{"compound": "RuTi2B2", "space_group": "#127", "method": "r2SCAN meta-GGA", "states at the Fermi level per eV per atom of its element (Ti 3d)": 0.27, "states at the Fermi level per eV per atom of its element (Ru 4d)": 0.15, "states at the Fermi level per eV per atom of its element (B 2p)": 0.050}
{"compound": "Zn2Pt3Mg", "space_group": "#123", "method": "r2SCAN meta-GGA", "states at the Fermi level per eV per atom of its element (Pt 5d)": 0.15, "states at the Fermi level per eV per atom of its element (Zn 3d)": 0.008}